First-principles data

| formula | symmetry | case | method | remark | lattice thermal conductivity κL (300 K, 1e17 defects/cm³) [W/m-K] | 300 K lattice thermal conductivity at a defect density of 1E18 cm-3 [W/m-K] | lattice thermal conductivity (LTC) with 1 × 10^19 defects/cm^3 at room temperature [W/m-K] | κL at room temperature with 1 × 10²⁰ defects/cm³ [W/m-K] | phonon thermal conductivity at room temperature and a defect density of 1 × 10²¹ cm⁻³ [W/m-K] |
|---|---|---|---|---|---|---|---|---|---|
| 4H-SiC | P6_3mc | lithium in an interstitial position, 4H phase, defects with charge +1, ignoring phonon scattering by free carriers, mean over crystal directions | r2SCAN + T-matrix and Boltzmann transport | this method missed its lab check on dopants that give free carriers; the defect's scattering is probably a little low | 429 | 427 | 417 | 353 | 212 |